When the (101) surface of tetragonal Pt2AgGa2 (space group No. 127) (10.5 Å film) is calculated with DFT (PBEsol), the surface formation energy is 1.5 J m⁻².
We ran HSE06 hybrid DFT on the (110) surface of tetragonal Ir3PtGa4 (space group No. 123) (8.2 Å film) (remark: doubtful: it includes the strain energy of another functional's geometry) and found that its surface formation energy is 1.7 J m⁻².
When the (100) surface of orthorhombic ordered Hf0.5Zr0.5N (space group No. 59) (14.1 Å film) is calculated with HSE06 hybrid DFT (remark: doubtful: it includes the strain energy of another functional's geometry), the surface formation energy is 2.6 J m⁻².
When the (001) surface of wolframite-type InVO4 (space group P2/c) (9.8 Å film) is calculated with N12 (remark: doubtful: it includes the strain energy of another functional's geometry), the surface formation energy is 0.8 J m⁻².
When the (010) surface of orthorhombic tin sesquiselenide (space group No. 62) (4.0 Å film) is calculated with DFT-LDA (remark: doubtful: it includes the strain energy of another functional's geometry), the surface formation energy is 0.3 J m⁻².
When the (10-10) surface of hexagonal Y3Cu2In3 (space group No. 189) (19.4 Å film) is calculated with DFT-LDA (remark: doubtful: it includes the strain energy of another functional's geometry), the surface formation energy is 1.6 J m⁻².
We ran DFT (PBEsol) on the (010) surface of monoclinic IrBiSe (space group No. 14) (9.5 Å film) and found that its surface formation energy is 1.1 J m⁻².
When the (11-20) surface of trigonal RbCdIrCl6 (space group No. 149) (6.5 Å film) is calculated with DFT-LDA (remark: doubtful: it includes the strain energy of another functional's geometry), the surface formation energy is 0.4 J m⁻².
We ran DFT-LDA on the (001) surface of tetragonal Hf2VC3 (space group No. 139) (13.3 Å film) (remark: doubtful: it includes the strain energy of another functional's geometry) and found that its surface formation energy is 1.9 J m⁻².
When the (101) surface of tetragonal Cu2PS4 (space group No. 121) (13.8 Å film) is calculated with rMS-RPBEl (remark: doubtful: it includes the strain energy of another functional's geometry), the surface formation energy is 0.1 J m⁻².
We ran HSE06 hybrid DFT on the (010) surface of orthorhombic ordered Cs0.5Li0.5CuBr2 (space group No. 23) (12.5 Å film) and found that its surface formation energy is 0.1 J m⁻².
When the (010) surface of orthorhombic ordered Ge0.5Si0.5O2 (space group No. 65) (12.3 Å film) is calculated with PET-OMat-S (machine-learned potential), the surface formation energy is 0.9 J m⁻².
When the (11-20) surface of trigonal PtCu2 (space group No. 164) (6.7 Å film) is calculated with PET-OMat-S (machine-learned potential), the surface formation energy is 1.8 J m⁻².
When the (0001) surface of hexagonal Au2Ga2Sb (space group No. 194) (6.4 Å film) is calculated with r2SCAN+SOC, the surface formation energy is 0.7 J m⁻².
We ran HSE06 hybrid DFT on the (11-20) surface of hexagonal lutetium oxyselenide (space group No. 194) (3.7 Å film) and found that its surface formation energy is 0.9 J m⁻².
We ran DFT (PBEsol) on the (010) surface of monoclinic NbVSb4 (space group No. 8) (7.2 Å film) and found that its surface formation energy is 1.4 J m⁻².